Compound, Symmetry, System, Theory, Result
"HfO2: monoclinic HfO2 with 2 C and 2 F added, and 2 O removed, structure 428e33", -, -, PBEsol, total energy change from the initial state -0.56 eV
tetragonal ThAl₄, I4/mmm, -, r2SCAN, total magnetic moment per atom 0.0 μ_B/atom
LaAl3Ge, I4mm, (114) surface, PBE, surface energy σ 0.8 J/m2
rhombohedral Y₂Rh₃Ge, R3̄m, "(011̄2) facet, alternative termination", r2SCAN+rVV10, surface energy σ 1.8 J/m2
hexagonal LiSrPd, P6₃/mmc, -, r2SCAN, atomic volume 24 Å^3/atom
Pt overlayer on Pd(111), -, -, PBE, d-band center -2.18 eV; lowest ΔE for place exchange with the second layer 0.01 eV; oxygen reduction overpotential 0.665 V
tetragonal PbTi₂O₆, P4₂/mnm, -, HSE06+D3, ΔEf -2.4 eV/atom
orthorhombic MgOs₃B₄, Cmcm, -, r2SCAN, total magnetic moment per atom 0.0 μ_B/atom
orthorhombic BaAgScTe₃, Pnma, -, r2SCAN+rVV10, total magnetic moment per atom 0.0 μ_B/atom
rhombohedral Pt₁₇Ag₈Ge₃, R32, -, r2SCAN+rVV10, atomic volume 16 Å^3/atom
cubic IrZnSn, F4̄3m, -, r2SCAN, total magnetic moment per atom 0.0 μ_B/atom
BaSi, Cmcm, -, r2SCAN+rVV10, total magnetic moment per atom 0.0 μ_B/atom